First-principles data

Calculations on Al4P2AsSb [Pmm2] (+1.5% uniaxial strain along [001]) with PBEsol yield a volume per atom of 23.2 Å³ per atom.
Calculations on trigonal InGa3S4 [P3m1] with PBE+D3(BJ) yield a volume per atom of 22.5 Å³ per atom.
With PET-OMat-S (machine-learned potential), we obtain for trigonal Ga2AlPAs2 [P3m1] a lowest optical-branch frequency at the BZ center (negative for an imaginary mode) of 57.50 cm⁻¹.
Calculations on orthorhombic LaNiZnSi [Cmmm] with PBE yield a ΔEf of -0.58 eV per atom.
Calculations on high-temperature cubic Ni3Sn with r2SCAN (remark: without LO-TO splitting) yield a highest-frequency Γ mode without LO–TO splitting of 239 cm⁻¹.
With PBE, we obtain for orthorhombic Zr3Ta3Ga4 [Amm2] (-1.6% biaxial strain in the (001) plane) a longest Ga bond length in the first coordination shell of 2.907 Å and an out-of-plane strain normal to (001) of 1.132 %.
With LDA, we obtain for ScTi6Nb [P-6m2] a DOS near EF (about ±0.2 eV) of 1.119 states/eV per atom.
With HSE06, we obtain for orthorhombic PbSnO2 [Cmc2_1] (at 1.5 GPa) a calculated direct band gap of 2.295 eV.